First-principles data

* LiBi [P4/mmm], (110) surface, 9.4 Å film: CHGNet 0.3.0 (machine-learned potential) surface formation energy 0.1 J m⁻²
* hcp Fe [P63/mmc], (0001) surface, 9.6 Å film: DFT-PBE (remark: doubtful) surface formation energy 2.9 J m⁻²; vs observed: Fe (α (bcc), Im-3m): mean surface energy = 2.2 J/m²